Simulation summary

GGA-PBEsol run on ZnSiO3 (space group Imm2), (010)-plane biaxial strain: -1% finished: longest O bond length in the first coordination shell = 2.031 Å, relative change in the (010) interplanar spacing = 0.660 %
GGA-PBEsol run on WNb2VO8 (space group Pm), uniaxially strained by +1.5% along [100] finished: longest O bond length in the first coordination shell = 2.070 Å, mean lateral strain ε_lat = -0.616 %
GGA-PBEsol run on ordered Sn0.5Ge0.25Si0.25O2 (space group C2), uniaxially strained by -3% along [100] finished: longest O bond length in the first coordination shell = 1.970 Å
GGA-PBEsol run on CdZn6O7 (space group Imm2), +0.8% biaxial strain in the (010) plane finished: longest O bond length in the first coordination shell = 2.189 Å, relative change in the (010) interplanar spacing = -0.816 %
rev-vdW-DF2 run on ordered Sn0.625Ge0.375O (space group Cm), external pressure of 1 GPa finished: longest O bond length in the first coordination shell = 2.440 Å, ΔV/V_0 = -2.872 %
GGA-PBEsol run on M'-type YTaO4, (100)-plane biaxial strain: +2% finished: longest O bond length in the first coordination shell = 1.995 Å, relative change in the (100) interplanar spacing = -1.353 %
GGA-PBE run on Na4SnO4 (space group P-1) finished: longest O bond length in the first coordination shell = 2.008 Å
PBE+D3(BJ) run on MgSn3Zn2O6 (space group Pm), (001)-plane biaxial strain: -1% finished: longest O bond length in the first coordination shell = 2.300 Å, relative change in the (001) interplanar spacing = 0.696 %
GGA-PBEsol run on ordered Mg0.25Zn0.75O (space group Amm2) finished: longest O bond length in the first coordination shell = 1.985 Å
r2SCAN meta-GGA run on SnMgO2, two-dimensional crystal, isotropic in-plane strain of -2% (remark: doubtful) finished: longest O bond length in the first coordination shell = 2.759 Å
r2SCAN meta-GGA run on Ta2O5 (space group Pmm2), (001)-plane biaxial strain: -3% finished: longest O bond length in the first coordination shell = 2.229 Å, relative change in the (001) interplanar spacing = 2.223 %
GGA-PBE run on ordered Hf0.5Zr0.5O2 (space group Pmmn), (001)-plane biaxial strain: -1.6% finished: longest O bond length in the first coordination shell = 2.061 Å, relative change in the (001) interplanar spacing = 0.749 %
GGA-PBEsol run on Ti3SiO8 (space group C2/m), (001)-plane biaxial strain: -2% finished: longest O bond length in the first coordination shell = 1.981 Å, relative change in the (001) interplanar spacing = 2.278 %
GGA-PBEsol run on WTi3O8 (space group C222), (010)-plane biaxial strain: -3% finished: longest O bond length in the first coordination shell = 2.051 Å, relative change in the (010) interplanar spacing = 5.756 %
GGA-PBE run on orthorhombic LaTaO4, (001)-plane biaxial strain: +3% finished: longest O bond length in the first coordination shell = 2.077 Å, relative change in the (001) interplanar spacing = -2.220 %
GGA-PBEsol run on Ga2Al2GeO8 (space group Cm), +1% uniaxial strain along [001] finished: longest O bond length in the first coordination shell = 2.074 Å, mean lateral strain ε_lat = -0.349 %
r2SCAN meta-GGA run on BaSnHf2O6 (space group Pmm2), +1.6% biaxial strain in the (001) plane finished: longest O bond length in the first coordination shell = 2.128 Å, relative change in the (001) interplanar spacing = -1.057 %
r2SCAN meta-GGA run on Ga3AsP2O12 (space group C2), (001)-plane biaxial strain: +0.8% finished: longest O bond length in the first coordination shell = 1.840 Å, relative change in the (001) interplanar spacing = -0.386 %
GGA-PBE run on β-TaNO (space group P21/c), -3% biaxial strain in the (001) plane finished: longest O bond length in the first coordination shell = 2.207 Å, relative change in the (001) interplanar spacing = 2.452 %
GGA-PBE run on ordered Hf0.25Zr0.5Ti0.25O2 (space group Cm), uniaxially strained by +2.25% along [100] finished: longest O bond length in the first coordination shell = 2.273 Å, mean lateral strain ε_lat = -0.834 %
GGA-PBE run on W3MoO12 (space group Pmmm), +0.5% uniaxial strain along [100] finished: longest O bond length in the first coordination shell = 1.922 Å, mean lateral strain ε_lat = -0.034 %
GGA-PBEsol run on monoclinic WO3 (space group P21/c), (001)-plane biaxial strain: -1% finished: longest O bond length in the first coordination shell = 2.011 Å, relative change in the (001) interplanar spacing = 0.557 %
GGA-PBE run on SiO2 (space group C2), (001)-plane biaxial strain: -1% finished: longest O bond length in the first coordination shell = 1.649 Å, relative change in the (001) interplanar spacing = 0.765 %
GGA-PBE run on FePO4-II, (001)-plane biaxial strain: -1% finished: longest O bond length in the first coordination shell = 1.568 Å, relative change in the (001) interplanar spacing = 0.817 %